{"formula": "low-density non-crystalline InGaZnO4 (mass density 5.53 g/cm³)", "case": "Ga atom (neighbours O at 1.86, 1.89 and 1.92 Å; H at 1.54 Å; nearest metal Ga at 2.75 Å; 1.54 Å from the defect) at an O vacancy holding one H (charge -1; as H on metal; the missing O was bonded to 3 In and 1 Ga; nearest metals Ga at 1.9 Å, In at 2.6 Å, In at 2.7 Å, In at 3.1 Å and Ga at 3.2 Å)", "xc": "HSE06 ΔSCF on r2SCAN geometries", "remark": "not checked against measurements; a learned potential made the glass; metals trap two of the electrons, and in HSE06 such forms are almost never as stable as charge +1; includes a lasting rearrangement of the glass; without the cell's charged background, about 0.2 eV higher per unit of positive charge", "Ga 2p chemical shift in binding energy, referenced to the average of all Ga sites in the defect-free film [eV]": 0.31}
{"formula": "amorphous In-Ga-Zn-O (In:Ga:Zn = 3:1:2)", "case": "O atom (bonded to 2 In and 1 Ga; 3.92 Å from the defect) at interstitial H (charge -1; as a hydroxyl; nearest metals In at 2.6 Å, In at 2.7 Å, In at 3.0 Å, In at 3.0 Å and In at 3.1 Å)", "xc": "HSE06 on r2SCAN geometries", "remark": "such values missed their lab check; a learned potential made the glass; the structure isn't a minimum in HSE06; it may ionize in a larger cell; metals trap two of the electrons, and in HSE06 such forms are almost never as stable as charge +1; includes a lasting rearrangement of the glass", "C_Q (e²qQ/h) of ¹⁷O [MHz]": 6.07}
{"formula": "gaseous GeCl3(OEt)⁻", "case": "doublet, anion of: trichloro(ethoxy)germane", "xc": "ωB97X-D3(BJ)", "zero-point energy E_ZP [eV]": 2.007}
{"formula": "solid Y(C11H20NO2)3 (C11H20NO2 has SMILES COCCN=C(C)C=C([O-])C(C)(C)C)", "case": "hypothetical molecular crystal built by substitution into the Er analogue's structure, P-1, 2 f.u. per primitive cell", "xc": "r2SCAN+rVV10//rev-vdW-DF2", "remark": "the same calculation in rev-vdW-DF2 missed its lab check on differences between like compounds", "static sublimation energy without vibrational contributions [kJ/mol]": 192.0, "approximate solid-to-gas enthalpy change at 298 K (static energy change − 2RT) [kJ/mol]": 187.1}
{"formula": "Ru(CH3NC(CH3)NCH2)(Me-amd)(CO)2 adsorbed on Ru(0001)", "case": "Me-amd: N,N'-dimethylacetamidinate", "xc": "r2SCAN+rVV10//rev-vdW-DF2", "remark": "the same calculation in rev-vdW-DF2 missed its lab check; some starts fell apart, so it may be short-lived", "E_form (ref. Ru(s), CH4(g), NH3(g), H2O(g), H2(g)) [eV]": 9.64}
{"formula": "gaseous IrCl2Br⁺", "case": "quartet, cation of: bromodichloroiridium", "xc": "ωB97X-D3(BJ)", "remark": "a ground state's spin is unsure", "centre-to-ligand Ir–Cl distance [Å]": 2.146, "interatomic distance d(Ir-Br) [Å]": 2.236, "Br–Ir–Cl angle [deg]": 105, "angle between two Ir–Cl bonds [deg]": 149}
{"formula": "h-BN", "sg": "P63/mmc, No. 194", "case": "interstitial hydrogen atom (H_{i}), at the measured lattice, charge 0, spin 1/2, about C3v symmetry, nucleus: H with 1 B at 1.37 Å, part of the defect and with the most spin", "xc": "DFT-HSE06", "remark": "this charge is never the stable one", "A_iso(¹H) [MHz]": 966, "¹H anisotropic hyperfine constant b (A∥ = a + 2b) [MHz]": 7.40, "Voronoi spin population of the atom [electrons]": 0.437, "s-projected spin magnetization within the atom's PAW sphere [electrons]": 0.253, "PAW-sphere p spin population of the atom [electrons]": 0.002}
{"formula": "pristine Co(0001)", "case": "tetrakis(dimethylamido)hafnium adsorbed on a full inhibitor layer of butanethiol (bound by BuSH → C4H9S* + ½ H2; 6.1 per nm²), less one molecule per cell,, 1.47 nm² surface unit cell", "xc": "rev-vdW-DF2//r2SCAN+rVV10", "remark": "not checked against measurements", "E_ads of the molecule (negative = bound) [eV]": -0.48}
{"formula": "N(CH3)2 adsorbed on the O-precovered Al-terminated θ-CuAl2(001) surface (13.7 O atoms/nm²)", "case": "1.46 nm² surface supercell", "xc": "RPBE//rev-vdW-DF2", "remark": "the same calculation in rev-vdW-DF2 missed its lab check on clean surfaces; the surface itself rearranges; the layer rearranges into a lower form than its reference; the layer has a lower arrangement that the search missed; may include a further rebuilding of the surface", "formation energy w.r.t. CH4(g) + NH3(g) + H2(g) [eV]": 0.92, "E_ads − E_ads(clean surface), positive if weaker [eV]": -0.97}
{"formula": "gaseous WCp", "case": "name: (cyclopentadienyl)tungsten", "xc": "CCSD(T)//ωB97X-D3(BJ)", "remark": "not checked against measurements; a ground state's spin is unsure; a structure keeps a stray imaginary mode; the ion may have a lower form", "AIE [eV]": 6.32}
{"formula": "Ti5Si3", "sg": "P63/mcm", "case": "dissolved Mo, rich limits set by the pure elements or spontaneous vacancies, ignoring other compounds", "xc": "PBEsol on r2SCAN geometries", "remark": "not checked against measurements; a lower, disordered structure isn't counted; this route is in doubt", "activation energy for interstitial diffusion at equilibrium under Ti-rich conditions, referenced to the most stable site [eV]": 2.90, "activation energy for interstitial diffusion at equilibrium under Si-rich conditions, referenced to the most stable site [eV]": 4.24}
{"formula": "TiSi2", "sg": "Fddd", "case": "B trapped at a vacancy of Ti, B next to 4 Si and 2 Ti, including the vacancy's formation, B taken from α-rhombohedral B, removed Ti referred to the pure element", "xc": "DFT-r2SCAN", "remark": "not checked against measurements", "dissolution energy neglecting zero-point vibrations [eV]": 4.46}
{"formula": "the reaction AlHF* → AlH* + F* on Al-terminated Al3Ti(110)", "xc": "harmonic transition-state theory on RPBE//rev-vdW-DF2", "log10(k_f/s⁻¹) at 200 °C": 7.6, "log10(k_f/s⁻¹) at 300 °C": 8.6, "log10(k_f/s⁻¹) at 400 °C": 9.2, "log10(k_rev/s⁻¹) at 300 °C, per site at unit coverages": 11.7}
{"formula": "the reaction Rh(C2H4)2Cp(g) + AlI3(g) + 1/2 H2(g) → RhAl(s) + CpH(g) + 2 C2H4(g) + 3/2 I2(g)", "xc": "ωB97M-V with measured sublimation enthalpies and rev-vdW-DF2's formation energy of the solid", "remark": "this method missed its lab check", "enthalpy change of the reaction at 298 K [eV]": 0.68}
{"formula": "SiF3-CH3 + H2O reaction (aqueous, NH3-assisted, Si-C cleavage, low-k OSG cluster model)", "case": "explicit solvation by 3 further H2O, 1 mol dm⁻³ etchant, by an associative mechanism", "xc": "B3LYP-D4/C-PCM", "remark": "this method missed its lab check", "Gibbs energy change at 25 °C on going from the structure at the foot of the ωB97M-V barrier to the one at its top [kJ/mol]": 159.1}
{"formula": "gas-phase dissociative electron attachment e⁻ + InMeBr2 → InBr2⁻ + CH3", "xc": "r2SCAN-D4//ωB97X-D3(BJ)", "remark": "not checked against measurements", "reaction threshold energy from thermochemistry at 0 K [eV]": -0.87}
{"formula": "the first intermediate in the aqueous cleavage of the Si-N bond of Si(NH2)F2-N(SiH3)2 (a cluster model of silicon nitride) by HF", "case": "3 further explicit waters, etchant at 1 mol/L, associative path; at this point: adduct", "xc": "B3LYP-D4/C-PCM", "r(Si–N_leaving) [Å]": 1.727}
{"formula": "α-cristobalite SiO2(101) surface with a single-silanol density of 4.9 nm⁻²", "case": "reaction O-Hf(C5H5)(NMe2)2* + OH → O-Hf(C5H5)(NMe2)(NMeCH2)* + H2O (hydrogen abstraction by a radical; following O-H* + HfCp(NMe2)3 → O-Hf(C5H5)(NMe2)2* + HNMe2; the grafted Hf is bonded to one O of the surface), surface cell area 1.63 nm²", "xc": "HSE06-D3(BJ)//r2SCAN+rVV10", "remark": "not checked against measurements", "reaction energy with both reactants and products at infinite separation [eV]": -1.19, "best-site reaction energy including product desorption, from separated reactants to separated products (best of the sites found) [eV]": -1.24}
{"formula": "cleavage of the Si–O bond in SiF3-OSi(CH3)3 (a model cluster for a silylated oxide or low-k dielectric) by aqueous HF2⁻", "case": "explicit solvation by 3 further H2O, 1 mol dm⁻³ etchant, by an associative mechanism", "xc": "ωB97M-V/SMD//B3LYP-D4", "remark": "this method missed its lab check", "ΔG_RC relative to isolated reactants (T = 25 °C) [kJ/mol]": 29.8, "free energy of intermediate 1 (adduct) at 25 °C with respect to the separated reactants [kJ/mol]": -11.3, "Gibbs free energy of TS2 (Si–F bond formation and 4 H transfers) relative to the separated reactants at 25 °C [kJ/mol]": 14.5, "Gibbs free energy change from the separated reactants to the second intermediate, an adduct, at 25 °C [kJ/mol]": -33.5, "free energy at 25 °C of the third activated complex (cleavage of the Si-O bond) with the separated reactants taken as zero [kJ/mol]": -6.9, "ΔG_PC relative to isolated reactants (T = 25 °C) [kJ/mol]": -29.5}
{"formula": "the reaction SiH2SiH2* → 2 SiH2* on Ni/Si-terminated NiSi(111)", "xc": "rev-vdW-DF2", "remark": "this method missed its lab check", "E_a from the adsorbed reactant [eV]": 0.21}
{"formula": "the gas-phase ion-pair formation e⁻ + Si2Me6 → SiMe3⁺ + SiMe3⁻ + e⁻", "xc": "PBE0-D3(BJ)//ωB97X-D3(BJ)", "remark": "not checked against measurements", "reaction threshold energy from thermochemistry at 0 K [eV]": 8.81}
{"formula": "O vacancy with added 2 H near the interface of amorphous SiO2 on amorphous InGaZnO4 (model 2)", "case": "depth in a-InGaZnO4 = 1.3 Å, relative to interface 2", "xc": "DFT-HSE06", "remark": "one site in one model; the passivant doesn't stay bonded at the defect", "net spin moment of the cell at charge +1 [μ_B]": 1, "highest Hirshfeld atomic spin density, on In, q = +1 [μ_B]": 0.53}
{"formula": "diamond cubic Si", "case": "germanium-selenium pair (Ge_{Si}–Se_{Si}), defect charge of +2", "xc": "DFT-r2SCAN", "remark": "such values missed their lab check; one k-point can split like atoms by about 0.3 eV; the frozen core may make Si's shifts 10 to 20% too large", "initial-state Si 2p BE shift vs. the perfect crystal (avg. of 3 atoms, 3.0 Å from defect center) [eV]": 0.70, "initial-state Si 2p BE shift vs. the perfect crystal (avg. of 3 atoms, 3.2 Å from defect center) [eV]": 1.47, "initial-state Si 2p BE shift vs. the perfect crystal (avg. of 4 atoms, 4.1 Å from defect center) [eV]": 0.63, "initial-state Si 2p BE shift vs. the perfect crystal (avg. of 3 atoms, 4.8 Å from defect center) [eV]": 0.48, "initial-state Si 2p BE shift vs. the perfect crystal (avg. of 3 atoms, 5.0 Å from defect center) [eV]": 0.60}
{"formula": "2-ML-thick Ta film grown pseudomorphically on W(110)", "xc": "r2SCAN+rVV10", "remark": "the added element's arrangement is assumed", "E_d − E_F (outermost-layer Ta atoms) [eV]": 1.27}
{"formula": "bare Si(100), with buckled dimers (p(2×2)) versus amorphous Si2N2O with 1.7 NH2, 3.4 OH and 3.4 NH per nm²", "case": "initial uptake of B2H6 with no inhibitor, under 10 Pa of precursor", "xc": "transition-state theory on HSE06-D3(BJ)//r2SCAN+rVV10 (no better than guessing on published processes)", "remark": "r2SCAN+rVV10 missed its lab check on sticking probabilities; first steps on ideal surfaces, not a film's selectivity; one patch of a glass that a learned potential made; the limits are for a further step that takes 1 s or no time; the slab has a lower form; this approach missed its lab check on selectivity; uptake on Si2N2O may be too low; uptake on bare Si may be too low", "lower limit of the log10 uptake rate ratio (bare Si/Si2N2O) at 400 °C": 5.1, "lower limit of the log10 uptake rate ratio (bare Si/Si2N2O) at 500 °C": 2.8, "lower limit of the log10 uptake rate ratio (bare Si/Si2N2O) at 600 °C": 1.0, "upper bound of log₁₀ of the uptake rate on bare silicon relative to Si2N2O at 400 °C": 6.5, "upper bound of log₁₀ of the uptake rate on bare silicon relative to Si2N2O at 500 °C": 5.6, "upper bound of log₁₀ of the uptake rate on bare silicon relative to Si2N2O at 600 °C": 5.0}
{"formula": "OH-terminated amorphous Al2O3 (7.2 OH nm⁻²)", "case": "reaction [C5HF6O2]* + MoCl5 → Cl* + [C5HF6O2]MoCl4 at a full inhibitor layer of hexafluoroacetylacetone (enol) (bound by Hhfac + OH* → C5HO2F6* + H2O; 2.7 per nm²), less one molecule per cell,, 1.11 nm² surface unit cell", "xc": "HSE06-D3(BJ)//r2SCAN+rVV10", "remark": "not checked against measurements; one patch of a glass that a learned potential made; the separated products may be too high; the slab has a lower form", "reaction energy to the fully separated products, referenced to the separated reactants [eV]": 0.41}
{"formula": "2H-AlN", "case": "nitrogen-site oxygen (O_{N}), 1×10²⁰ cm⁻³ defects in the -1 charge state, O displaced from the lattice site on relaxation, without phonon–carrier scattering", "xc": "r2SCAN + T-matrix and Boltzmann transport", "remark": "this method missed its lab check on dopants that give free carriers; the defect's scattering is probably a little low", "avg. phonon-defect scattering rate (ΔIFC only, f = 2 THz) [ns⁻¹]": 18, "avg. phonon-defect scattering rate (ΔIFC only, f = 3 THz) [ns⁻¹]": 120, "avg. phonon-defect scattering rate (ΔIFC only, f = 4 THz) [ns⁻¹]": 32, "avg. phonon-defect scattering rate (ΔIFC only, f = 6 THz) [ns⁻¹]": 120, "avg. phonon-defect scattering rate (ΔIFC only, f = 8 THz) [ns⁻¹]": 110, "avg. phonon-defect scattering rate (ΔIFC only, f = 12 THz) [ns⁻¹]": 120}
{"formula": "Co/Si-terminated CoSi2(110) with adsorbed CO", "xc": "RPBE//rev-vdW-DF2", "remark": "the same calculation in rev-vdW-DF2 missed its lab check on binding energies", "harmonic free energy of adsorption at 10 Pa and 200 °C [eV]": -0.23, "harmonic free energy of adsorption at 10 Pa and 300 °C [eV]": 0.00, "harmonic free energy of adsorption at 10 Pa and 400 °C [eV]": 0.22}
{"formula": "an O vacancy in amorphous In-Ga oxide (In:Ga = 2:1)", "case": "180-atom sample no. 4", "xc": "HSE06 + transition-state theory with r2SCAN prefactors", "remark": "a learned potential made the glass; not checked against measurements", "activation energy for defect diffusion (charge +2, 100–400 °C) [eV]": 1.48, "log₁₀(D₀ / cm² s⁻¹) for charge state +2, 100–400 °C": -1.1}
{"formula": "substitutional Si at the Ti site in an amorphous HfO2 stack between TiN(001) electrodes with 5.2 extra O/nm²", "case": "N = 8.6×10¹³ cm⁻², 0.9 Å from the electrode's outermost plane at interface 1, site with 5 N and 1 O bonds", "xc": "DFT-HSE06", "remark": "one site in one model; the defect moves or rebonds away from this site; includes another atom's leaving its site; only its sign was checked against measurements", "Δφ_bn (positive if EWF rises) [eV]": -0.47}
{"formula": "second transition state in the aqueous cleavage of the Ti-N bond of Ti(OOH)(OH)2-NHTi(OH)3 (a cluster model of titanium nitride in peroxide) by H2O2 (keeping its O-O bond)", "case": "3 further explicit waters, etchant at 1 mol/L, a path on which the metal first binds the new group; at this point: Ti-N breaks", "xc": "ωB97M-V/SMD//B3LYP-D4", "Ti–N(leaving group) Wiberg bond index": 0.06, "q_IAO(central Ti) [e]": 1.35, "leaving-nitrogen IAO charge [e]": -0.91}
{"formula": "cleavage by aqueous H3PO4 of the Ta–N bond in a TaO(OH)2-NHTaO(OH)2 cluster modeling the oxidized surface of tantalum nitride", "case": "3 additional explicit water molecules, 1 M etchant, pathway in which the metal first binds the incoming group", "xc": "ωB97M-V/C-PCM//B3LYP-D4", "remark": "this method missed its lab check; the change with temperature is unreliable; the metal has fewer neighbors than in many solids, so may react far more easily than its film; the metal may hold too few waters; ωB97M-V's barriers on metals are below measured ones; forms with a further bridge, which can be much lower, were left out", "base-10 logarithm of the per-bond Eyring rate in s⁻¹ at 80 °C and an etchant concentration of 1 mol L⁻¹": -0.6, "base-10 logarithm of the per-bond Eyring rate in s⁻¹ at 160 °C and an etchant concentration of 1 mol L⁻¹": 2.0}